Compound  Space group  System  Functional  Remark  Result
CaBi  P63/mmc  -  PET-OMat-S (machine-learned potential)  -  average volume per atom 36 Å³ per atom
MgSc₂Pd₃  P4/mmm, No. 123  uniaxial strain ε = +3.6% along [110]  PET-OMat-S (machine-learned potential)  -  average volume per atom 18 Å³ per atom
NiSn  P63/mmc  -0.75% uniaxial strain along [0001]  HSEsol  without LO-TO splitting  highest-frequency Γ mode without LO–TO splitting 282 cm^-1
indium gallium zinc oxide  R3m, No. 160  -  PET-OMAD-S (machine-learned potential)  -  average volume per atom 12 Å³ per atom